First-principles data

adsorbate-free Mo(110), C atom (bonded to 3 H and N; 2.8 Å above the adsorbate-free surface's top heavy atom; one of 4 alike) of intact adsorbed Sn(NMe2)4, adsorption density 0.89 nm⁻²; r²SCAN ΔSCF on r²SCAN+rVV10 geometries (remark: not checked against measurements; at best metastable, as a reacted form is lower); Fermi-referenced carbon 1s binding energy plus the adsorbate-free surface's work function, minus the 1s binding energy of carbon bonded to 3 H and N in gaseous Sn(NMe2)4 -1.01 eV; ΔE_initial(C 1s) relative to C bonded to 3 H and N in Sn(NMe₂)₄(g), after adding the work function Φ of the adsorbate-free surface 1.49 eV; final-state (screening) part of the C 1s shift (relative to C bonded to 3 H and N in gaseous Sn(NMe2)4, after adding the adsorbate-free surface's work function) -2.50 eV
amorphous SiO2 with 4.1 OH per nm², C atom (in a molecule with no bond to the surface; bonded to 3 H and N; one of 10 alike) of intact adsorbed Ta(NMe2)5, coverage 0.69 per nm²; r²SCAN ΔSCF on r²SCAN+rVV10 geometries (remark: not checked against measurements; one small patch, and a learned potential made the glass; the surface is metastable, as it has a lower form; at best metastable, as a reacted form is lower); core-level C 1s binding-energy shift (relative to C bonded to 3 H and N in gaseous Ta(NMe2)5) -0.05 eV; initial-state part of the C 1s shift (relative to C bonded to 3 H and N in gaseous Ta(NMe2)5) 0.54 eV; final-state (screening) part of the C 1s shift (relative to C bonded to 3 H and N in gaseous Ta(NMe2)5) -0.59 eV
clean NiSi(010) (Pnma setting, b the shortest axis), C atom (bonded to 3 H and Zn) of intact adsorbed ZnMe2, adsorption density 0.89 nm⁻²; r²SCAN ΔSCF on r²SCAN+rVV10 geometries (remark: not checked against measurements; the thin slab distorts; the surface is metastable, as it has a lower form; at best metastable, as a reacted form is lower); core-level C 1s binding-energy shift (relative to C bonded to 3 H and Zn in gaseous ZnMe2, after adding the adsorbate-free surface's work function) -2.14 eV; initial-state part of the C 1s shift (relative to C bonded to 3 H and Zn in gaseous ZnMe2, after adding the adsorbate-free surface's work function) 0.81 eV; final-state (screening) part of the C 1s shift (relative to C bonded to 3 H and Zn in gaseous ZnMe2, after adding the adsorbate-free surface's work function) -2.95 eV
clean C54-TiSi2(001), C atom (bonded to 3 H and Si; one of 3 alike) of intact adsorbed SiMe3Cl, adsorption density 0.64 nm⁻²; r²SCAN ΔSCF on r²SCAN+rVV10 geometries (remark: not checked against measurements; the thin slab distorts; the surface is metastable, as it has a lower form; at best metastable, as a reacted form is lower; a charge-transfer final state, so the main line may lie higher); chemical shift of the carbon 1s binding energy relative to C with 3 H and one Si as neighbours in chlorotrimethylsilane vapour, with the surface's pre-adsorption work function added -0.37 eV; final-state (screening) part of the C 1s shift (relative to C bonded to 3 H and Si in gaseous SiMe3Cl, after adding the adsorbate-free surface's work function) -1.26 eV
SiO2 on 4H-SiC(11-20), C atom (bonded to 4 Si at 1.88 to 1.89 Å; 6.8 Å into the 4H-SiC from the interface) in a stack; PBEsol ΔSCF on HSE06 geometries (remark: atoms' shifts narrowly missed their lab check; one small model of the interface); C 1s BE shift (reference: mean peak position inside the 4H-SiC) 0.00 eV; initial-state part of the C 1s XPS chemical shift, measured from the mean peak position inside the 4H-SiC 0.00 eV; C 1s binding-energy shift due to final-state effects (reference: average line inside the 4H-SiC) 0.00 eV
monoclinic hafnium oxide (P2_1/c, No. 14), carbon–vacancy complex (CO–VO), charge -2, on the O site with 4 Hf at 2.14 to 2.25 Å, atom: C with 4 Hf at 2.08 to 2.15 Å and 1 O at 2.63 Å, part of the defect; r²SCAN ΔSCF (remark: such values missed their lab check; less sure, as charge may have moved towards the hole); C 1s BE shift referenced to the C_i defect with charge +4 -12.33 eV; final-state contribution to the C 1s core-level shift relative to interstitial C in charge state +4 -1.58 eV
Ir(111) with one fcc-bound O atom per four top-layer Ir atoms (2×2 periodicity), C atom (in C14H17Ru; bonded to 2 H and C, and to Ir of the surface) of the adsorbed product of the step Ru(EtCp)2 → C14H17Ru* + H* (Ru(EtCp)2 dissociates at a C-H bond of an ethyl's CH3), adsorption density 0.98 nm⁻²; RPBE ΔSCF on r²SCAN+rVV10 geometries (remark: not checked against measurements; the product may have lower forms); core-level C 1s binding-energy shift (relative to C bonded to 2 H and 2 C in gaseous Ru(EtCp)2, after adding the adsorbate-free surface's work function) -2.04 eV
Si(100)-(2×1) with every dimer capped by one OH and one H, the OH groups aligned on one side of the row, C atom (bonded to H, O and 2 C) of intact adsorbed AlMe2(OiPr), adsorption density 0.85 nm⁻²; HSE06 ΔSCF on r²SCAN+rVV10 geometries (remark: not checked against measurements); EB(C 1s) − EB(C 1s of C bonded to H, O and 2 C in gaseous AlMe2(OiPr)) -1.45 eV
hydroxylated alpha-phase Al2O3 (0001) with 15.3 × 10¹⁴ bridging OH groups per cm², C atom (in C4H10AlO; bonded to 3 H and Al) of the adsorbed product of the step O-H* + AlMe2(OiPr) → O-AlMe(OiPr)* + CH4, adsorption density 0.73 nm⁻²; PBEsol ΔSCF on r²SCAN+rVV10 geometries (remark: not checked against measurements; the product may have lower forms); chemical shift of the carbon 1s binding energy relative to carbon bound to 3 H and Al in dimethylaluminium isopropoxide vapour -2.10 eV
monoclinic HfO2(001) between Ti3AlC(001) electrodes, C atom (bonded to 6 Ti at 2.02 to 2.16 Å; 4.0 Å from the defect's centre; 2.0 Å into the electrode from the electrode's outer plane) at O on C's site (2.1 Å into the electrode from the electrode's outer plane) in a stack; r²SCAN ΔSCF (remark: atoms' shifts narrowly missed their lab check; one small model of the interface; the stack's own moments are left out); C 1s core-level shift (CLS) referenced to the same atom in the defect-free cell 0.04 eV
adsorbate-free Cu(111), C atom (bonded to 3 H and C; one of 3 alike) of intact adsorbed tBuCOOH, adsorption density 1.14 nm⁻²; RPBE ΔSCF on r²SCAN+rVV10 geometries (remark: not checked against measurements; the hole is probably overscreened in this small cell); core-level C 1s binding-energy shift (relative to C bonded to 3 H and C in gaseous tBuCOOH, after adding the adsorbate-free surface's work function) -0.86 eV
0.25 ML O(hcp)/Ru(0001)-(2×2), C atom (bonded to 2 O and C) of intact adsorbed CF3COOH, adsorption density 0.99 nm⁻²; r²SCAN ΔSCF on r²SCAN+rVV10 geometries (remark: not checked against measurements); C 1s core-electron binding energy shift (ΔCEBE) from C attached to 2 O and another C in an isolated CF3COOH molecule, with the adsorbate-free slab's work function added -3.51 eV; C 1s XPS shift, initial-state part (ref. C bonded to 2 O and 1 C in CF3COOH gas, Φ of adsorbate-free surface added) 0.75 eV; final-state effect on the carbon 1s core-level shift from carbon bonded to 2 O and another C in an isolated CF3COOH molecule after vacuum-level alignment with the adsorbate-free surface's work function -4.26 eV
clean amorphous InGaZnO4 surface, C atom (in C2H5S; bonded to 2 H, C and S) of reacted EtSH (split into C2H5S (on Zn) and H (on O)), adsorption density 0.86 nm⁻²; HSE06 ΔSCF on r²SCAN+rVV10 geometries (remark: not checked against measurements; one small patch, and a learned potential made the glass; other products may be lower); core-level C 1s binding-energy shift (relative to C bonded to 2 H, C and S in gaseous EtSH) -0.38 eV
adsorbate-free Pt(111), C atom (in C3H9Si; bonded to 3 H and Si; one of 3 alike) of the adsorbed product of the step SiMe3(NMe2) → SiMe3* + NMe2*, adsorption density 0.94 nm⁻²; r²SCAN ΔSCF on r²SCAN+rVV10 geometries (remark: not checked against measurements; the program warned about the relaxation's electronic state; the product may have lower forms); C 1s BE shift from C attached to 3 H and one Si in TMSDMA vapor, after addition of the adsorbate-free substrate's work function -0.80 eV; initial-state C 1s binding-energy shift vs. C bound to 3 H and Si in gas-phase (dimethylamino)trimethylsilane, after adding the adsorbate-free substrate's work function 1.25 eV; core-hole screening contribution to the C 1s BE shift with respect to C bonded to 3 H and one Si in the free Me3SiNMe2 molecule, with the pre-adsorption work function added -2.05 eV
β-Si3N4 (0001) with surface densities of 6.0 nm⁻² for NH2 and 6.0 nm⁻² for NH, C atom (in C7H14HfN3; bonded to 3 H and N; one of 2 alike) of the adsorbed product of the step N-Hf(C5H5)(NMe2)2* + N2H4 → N-Hf(C5H5)(NMe2)(NHNH2)* + HNMe2 (earlier: HfCp(NMe2)3 binds at N-H and loses NMe2 as HNMe2), adsorption density 0.67 nm⁻²; PBEsol ΔSCF on r²SCAN+rVV10 geometries (remark: not checked against measurements; the product may have lower forms); C 1s BE shift with respect to C attached to 3 H and one N in the free CpHf(NMe2)3 molecule -1.15 eV
clean RuAl(110) surface, C atom (bonded to O and Cr; one of 2 alike) of intact adsorbed Cr(CO)6, adsorption density 1.00 nm⁻²; RPBE ΔSCF on r²SCAN+rVV10 geometries (remark: not checked against measurements; at best metastable, as a reacted form is lower); XPS chemical shift of C 1s vs. C bonded to O and Cr in the free Cr(CO)6 molecule, corrected by adding the adsorbate-free surface's work function -3.15 eV